First-principles data

monoclinic ZrO2 (P21/c), interstitial O, charge -1, spin 1/2, about C1 symmetry, nucleus: Zr with 8 O at 2.08 to 2.33 Å, 2.11 Å from the atom with the most spin
functional: r²SCAN on HSE06 geometries
remark: this charge is never the stable one; the isotropic part is numerically unsure by about 3 MHz; the isotropic part lacks core polarization; in a test radical the isotropic part was over 25% off the all-electron value
isotropic hyperfine parameter a for zirconium-91: 14.2 MHz